Simulation summary

OsGe (space group P213), (111) surface | DFT (r2SCAN) (remark: may be polar) | surface energy 1.89 J/m²
perovskite potassium tantalate | DFT (r2SCAN) | density 7.01 g/cm³ | energy above competing phases -86 meV/atom | cohesive energy 6.39 eV/atom [lab value: density 7.012 g/cm³ (cubic perovskite)]
Ag2Ga2SeS3 (space group C2) | G0W0 with spin-orbit coupling | calculated band gap 2.10 eV
Sc3AsTe2 (space group C2/m) | DFT (r2SCAN) | volume 23.8 Å³ per atom